Simulation summary

NiSi (Pnma), free-standing 3 nm thick (010) film, 18 atomic layers, with 3.5 N atoms/nm² adsorbed in an ordered layer on the top face, 300 K, current along [001] by PBEsol on rescaled r2SCAN geometries (remark: not checked against measurements) → G_ball/W 14.1 G₀/nm, Sharvin conductance per unit cross section G_Sh/A 0.365 ×10¹⁵ S/m², (G_bal/A)/(G_bal/A)_bulk 0.713, ratio of electrical conductivity to that of the bulk for a common constant relaxation time 0.477, ballistic conductance normalized to the clean-film value in the same crystallographic direction 0.859
TaC (Fm-3m), free-standing 0.76 nm diameter [100] nanowire, 18 atoms per repeat, as Ta9C9, 300 K, current along the wire by PBEsol on rescaled r2SCAN geometries (remark: not checked against measurements) → ballistic conductance G_b with E_F shifted by -0.2 eV 5.39 G₀, ballistic conductance G_b with E_F shifted by -0.1 eV 5.82 G₀, ballistic conductance G_b with E_F shifted by +0.1 eV 5.00 G₀, ballistic conductance G_b with E_F shifted by +0.2 eV 5.03 G₀
nitrogen vacancy near the Si3N4/Si(001) interface, d = 0.5 Å into Si from interface 2, 3 bonded Si neighbours by TASK (remark: one site in one model; the carrier is trapped on other atoms nearby; its rebonding leaves an atom further out short of a bond; not converged with the cell's size; the same calculation in HSE06 missed its lab check) → ε(0/-1) − E_VBM, Si 0.25 eV
fluorinated rutile SnO2(110) (9.3 F/nm²), ligand transfer F* + SiHCl(CH3)2 → Cl* + SiHF(CH3)2, which hands Cl to a top Sn atom (originally bonded to 5 O and 1 F), 1.29 nm² slab cell by r2SCAN+rVV10 (remark: not checked against measurements; sensitive to the slab's thickness) → E_ads before reaction (negative = bound) -0.48 eV, reaction energy at infinite separation of both reactants and products -0.62 eV, ΔE from separated reactants to adsorbed products, prior to desorption -1.16 eV, E_des of the gaseous product 0.55 eV
the gas-phase insertion TiF4 + SiHCl → Ti(SiHClF)F3 by ωB97X-D3(BJ) → Ti–F interatomic distance for the bond that reacts in the first reactant 1.74 Å, Ti-F Mayer BO (reacting bond, reactant 1) 0.98, Hirshfeld stockholder charge of the first reactant's titanium atom 0.84 e
amorphous multicomponent oxide with In, Ga and Zn cations in a mole ratio of 1:3:6, Ga atom (bonded to 4 O; 3.85 Å from the defect) at interstitial H (charge -1; as H on metal; nearest metals Zn at 1.6 Å, Zn at 1.7 Å, Zn at 2.9 Å, Zn at 3.1 Å and Zn at 3.2 Å) by HSE06 on r2SCAN geometries (remark: such values missed their lab check; a learned potential made the glass; usually not the lowest form at this charge; includes a lasting rearrangement of the glass) → gallium-71 quadrupolar coupling C_Q 5.4 MHz
amorphous multicomponent oxide with In, Ga and Zn cations in a mole ratio of 2:3:1, O atom (bonded to 2 In, 1 Ga and 1 Zn; 2.57 Å from the defect) at interstitial H (charge -1; as H on metal; nearest metals In at 1.8 Å, Zn at 1.9 Å, Ga at 2.3 Å, In at 2.6 Å and In at 3.5 Å) by r2SCAN (remark: not checked against measurements; a learned potential made the glass; usually not the lowest form at this charge; includes a lasting rearrangement of the glass; without the cell's charged background, about 0.2 eV higher per unit of positive charge; with the core hole its sign may differ) → initial-state ΔBE(O 1s) vs. the O mean in the defect-free film 0.54 eV, initial-state oxygen 1s core-electron binding energy minus that of the same atom without the defect 0.12 eV
AlTi2C (P6_3/mmc), point defect Fe_Al by PBEsol on r2SCAN geometries (remark: not checked against measurements) → solution energy of Fe relative to bulk Fe and bulk Al 2.16 eV